Simulation summary

InGaZnO4, recoiling O atom, layered, Ga/Zn-ordered structure, axes b < a < c, bonded to 1 Ga and 3 In, 182-atom cell at 0 K, kicked along [-1 0.76 0.51], 20° from pointing at a bonded neighbour, on a line that passes 0.8 Å from the In atom 2.1 Å ahead, one trajectory after a recoil of 29.7 eV
functional: r²SCAN molecular dynamics
remark: may be off, as a trajectory didn't conserve energy well
d_min(In–In) reached in the cell: 2.60 Å
shortest In-O interatomic distance in the supercell during the trajectory: 1.33 Å
shortest In-Zn interatomic distance in the supercell during the trajectory: 2.78 Å
d_min(O–O) reached in the cell: 1.25 Å
shortest O-Zn interatomic distance in the supercell during the trajectory: 1.59 Å
d_min(Zn–Zn) reached in the cell: 2.75 Å

a-Co35W65, quenched from the melt, started from a ferromagnetic spin configuration
functional: r²SCAN on PBEsol geometries
remark: not fully relaxed; this functional tends to overestimate metals' moments; a learned potential made the glass
Fermi-level density of states: 0.83 states/(eV atom)

molybdenum (Im-3m, #229), Cl_Mo–F_Mo pair (with F off-center), supercell with 108 lattice sites
functional: PBEsol on rescaled r²SCAN geometries
remark: the same calculation in r2SCAN missed its lab check on indium's pairs in Cu and Ag; may include binding to the vacancy beside F; the two sharing one site, which wasn't tried, may be lower; the interaction reaches far, so further shells and periodic images may matter
E_bind for the most energetically favourable geometry found (positive if bound): 1.551 eV

vapor-phase silylation Pt(CH3)2(1,5-cod) + SiH2Cl2 → Pt(SiHCl2)(CH3)(1,5-cod) + CH4, cod: 1,5-cyclooctadiene
functional: r²SCAN-D4//ωB97X-D3(BJ)
remark: not checked against measurements
enthalpy of the singlet transition state for step 2 of 2 relative to the separated reactants at 298 K: 36.3 kJ mol⁻¹

H3O⁺-promoted hydrolysis of the Si–F bond of Si(OH)3-F in aqueous acid, 4 extra explicit H2O, [etchant] = 1 M, associative alternative to the lowest pathway found
functional: ωB97M-V/C-PCM//B3LYP-D4
remark: this method missed its lab check; probably too high, as the hydronium must stay beside the bond
Gibbs free energy barrier at 25 °C (largest rise from the reactants or any preceding minimum): 93.3 kJ mol⁻¹

amorphous HfSiO4, reaction Si-O + CH3OH → Si-OCH3 + H-O of one molecule with one Si-O bond, at one 1.59 Å bond picked for a low product, with the attacked Si bonded to 4 O, and the leaving O to 1 Si and 1 Hf at an angle of 103° to the bond
functional: PBE0-D3(BJ) on r²SCAN+rVV10 geometries
remark: not checked against measurements; a learned potential made the glass; other bonds change too; the search is unsure in glasses with a metal
insertion energy of the intact molecule from the gas phase to a site beside the bond in the empty glass: 0.23 eV

amorphous gallium zinc oxide with an atomic Ga:Zn ratio of 1:5, Zn atom (bonded to 5 O; to 4 O without the defect; 2.64 Å from the defect) at interstitial H (charge -1; as a hydroxyl; nearest metals Zn at 2.3 Å, Zn at 2.4 Å, Zn at 2.6 Å, Ga at 2.6 Å and Zn at 2.6 Å)
functional: r²SCAN
remark: not checked against measurements; a learned potential made the glass; metals trap two of the electrons, and in HSE06 such forms are almost never as stable as charge +1; includes a lasting rearrangement of the glass; without the cell's charged background, about 0.2 eV higher per unit of positive charge; with the core hole its sign may differ
initial-state ΔBE(Zn 1s) vs. the Zn mean in the defect-free film: -0.31 eV
initial-state chemical shift of the Zn 1s XPS binding energy from the same atom's defect-free value: -0.83 eV

amorphous indium gallium oxide with an atomic In:Ga ratio of 1:5, Ga atom (neighbours O at 1.78, 1.83, 1.87 and 1.88 Å; nearest metal Ga at 2.98 Å; 7.32 Å from the defect) at an O vacancy holding one H (charge 0; as H on metal; the missing O was bonded to 3 Ga; nearest metals Ga at 1.9 Å, Ga at 1.9 Å, Ga at 2.5 Å, Ga at 3.3 Å and Ga at 3.5 Å)
functional: LAK on r²SCAN geometries
remark: a learned potential made the glass; this form is never the stable one in HSE06
s-orbital spin population in the atom's PAW sphere: 0.003 electrons
atomic p spin population (PAW sphere): 0.004 electrons
d component of the site-projected spin magnetisation (PAW sphere): 0.001 electrons